Q: What does DFT (r2SCAN) give for N3 Zn1 Zr4 (P6₃/mmc)?
A: The density is 6.94 g/cm³, the energy above competing phases is 61 meV/atom, the cohesive energy is 6.32 eV/atom and the states at Fermi level is 0.41 per eV per atom.

Q: What does DFT (r2SCAN) give for Ba1 Ga2 O3 S1 (Imm2)?
A: The density is 4.85 g/cm³, the energy above competing phases is 14 meV/atom and the cohesive energy is 4.93 eV/atom.

Task: estimate the DFT (r2SCAN) result for Ag2 Hg1 Se2 (P2₁/c).
Answer: density 8.29 g/cm³, energy above competing phases 7 meV/atom and cohesive energy 2.43 eV/atom

Q: What does DFT (r2SCAN) give for Zr6CoAl2 (P-62m)?
A: The density is 6.04 g/cm³, the energy above competing phases is 9 meV/atom, the cohesive energy is 5.45 eV/atom and the states at Fermi level is 0.99 per eV per atom.
Measurements on it find a density of 6.08 g/cm³ (β1-K2UF6 type, X-ray density, X-ray powder diffraction).

Q: What does r²SCAN+rVV10 give for Pb3(BO3)2 (C2/m)?
A: The density is 7.55 g/cm³ and the cohesive energy is 5.46 eV/atom.

Task: estimate the DFT (r2SCAN) result for C1 Gd2 N2 O2 (P-3m1).
Answer: density 6.31 g/cm³, energy above competing phases -75 meV/atom and cohesive energy 6.73 eV/atom

Q: What does r²SCAN+U give for Ba8 O22 V7 (C2/m)?
A: The density is 5.42 g/cm³ and the energy above competing phases is 0 meV/atom.

Task: estimate the DFT (r2SCAN) result for zircon-type YCrO₄.
Answer: density 4.31 g/cm³, energy above competing phases -14 meV/atom and cohesive energy 6.00 eV/atom

Q: What does r²SCAN+rVV10 give for ordered AgIn₀.₅Ga₀.₅Te₂ (I-4)?
A: The density is 5.95 g/cm³, the energy above competing phases is 2 meV/atom and the cohesive energy is 3.07 eV/atom.

Task: estimate the r²SCAN+rVV10 result for Bi2 Ca2 Cd1 (Cmc2₁).
Answer: density 6.60 g/cm³, energy above competing phases -8 meV/atom and cohesive energy 2.98 eV/atom

Task: estimate the r²SCAN+rVV10 result for Ag1 Ga1 In4 Se8 (P-42m).
Answer: density 5.42 g/cm³, energy above competing phases 10 meV/atom and cohesive energy 3.35 eV/atom

Q: What does DFT (r2SCAN) give for Ga1 Mg4 Pd1 (I422)?
A: The density is 3.95 g/cm³, the energy above competing phases is -8 meV/atom, the cohesive energy is 2.66 eV/atom and the states at Fermi level is 0.31 per eV per atom.

Task: estimate the DFT (r2SCAN) result for Ge2 Pt1 Sm1 (Immm).
Answer: density 10.30 g/cm³, energy above competing phases -25 meV/atom and states at Fermi level 0.28 per eV per atom

Task: estimate the r²SCAN+rVV10 result for MgHgSeS (P3m1).
Answer: density 5.43 g/cm³, energy above competing phases 99 meV/atom and cohesive energy 2.96 eV/atom

Q: What does DFT (PBEsol) give for Ti3Zn3O (Fd-3m)?
A: The density is 6.51 g/cm³, the energy above competing phases is -28 meV/atom and the states at Fermi level is 0.67 per eV per atom.

Task: estimate the r²SCAN+rVV10 result for Ga2Te5 (I4/m).
Answer: density 5.87 g/cm³, energy above competing phases -15 meV/atom and cohesive energy 2.94 eV/atom
In experiments on Ga2Te5 (I4/m), the density is 5.85 g/cm³ (tetragonal).